Mo(110) surface with a 1/2 ML (2×1) oxygen overlayer in threefold sites, surface Mo atom (bonded to 2 O and 10 Mo, and to N of the adsorbate; 1.0 Å below the adsorbate-free surface's top heavy atom) beside intact adsorbed N2O, adsorption density 0.89 nm⁻² | r²SCAN+rVV10 (remark: at best metastable, as a reacted form is lower) | min. Mo-O bond distance 2.04 Å | longest Mo-O bond distance 2.05 Å | Mo-Mo bond length (min) 2.68 Å | Mo-Mo bond length (max) 3.50 Å | distance from surface Mo to the bonded N atom of the adsorbate 2.08 Å
Rh + I system (two neutral atoms in free space), most stable electronic state found within the spin-unrestricted approach | scalar-relativistic r²SCAN | N_α − N_β at R = 0.35 Å 2 | N_α − N_β at R = 0.4 Å 2 | N_α − N_β at R = 0.45 Å 2 | N_α − N_β at R = 0.6 Å 0.00 | N_α − N_β at R = 0.7 Å 0.00 | N_α − N_β at R = 0.8 Å 0.00
an intermediate of the gas-phase ligand exchange Cu(Me-amd) + Al(CH3)3 → Cu(CH3) + Al(Me-amd)(CH3)2, singlet, with both the old and the new bonds; Me-amd: N,N'-dimethylacetamidinate | r²SCAN-D4//ωB97X-D3(BJ) (remark: not checked against measurements) | relative enthalpy at 298 K (vs. separated reactants) -272.2 kJ mol⁻¹
an O vacancy with added Cl near the interface of amorphous HfO2 on amorphous In2O3, 2.0 Å into the amorphous HfO2 from interface 1 | DFT-HSE06 (remark: one site in one model; this method missed its lab check) | isotropic O-17 hyperfine coupling constant of the atom with the largest spin density, charge state +2 -50.7 MHz
the reaction Ni(CH2CHCH2)(Cp)* → Ni(Cp)* + CH2CHCH2* on Al/Ni-terminated NiAl(110) | r²SCAN+rVV10//rev-vdW-DF2 (remark: this method puts whole depositions too far uphill) | reaction energy for separately adsorbed reactants and products -1.49 eV
bare WC(0001), ending in W, etch step XeF2(g) → F (on 1 W) + XeF (on 3 W) (XeF2 breaking its Xe-F bond), surface area of 0.88 nm² per cell | rev-vdW-DF2//r²SCAN+rVV10 (remark: not checked against measurements) | reaction energy relative to the separated reactants -3.01 eV
a-Si3N4 with 4.3 NH2/nm² and 4.3 NH/nm², Br atom (no bond to the surface; accepting 3 H bonds from N) of reacted HBr (split into Br (with no bond to the surface) and H (on N)), adsorption density 0.86 nm⁻² | HSE06 ΔSCF on r²SCAN+rVV10 geometries (remark: its lab check passed, but had no case like this; one small patch, and a learned potential made the glass; the surface is metastable, as it has a lower form; other products may be lower) | Br 3d5/2 binding energy (referenced to the vacuum level of the adsorbate-free surface, calibrated to one measured line) 71.28 eV
the gas-phase dissociative ionization e⁻ + SnH(NMe2) → SnH + NMe2⁺ + 2 e⁻ | ωB97M-V//ωB97X-D3(BJ) (remark: not checked against measurements; a ground state's spin is unsure; the ion is taken intact, though it has a lower isomer) | 0 K thermochemical threshold energy 11.46 eV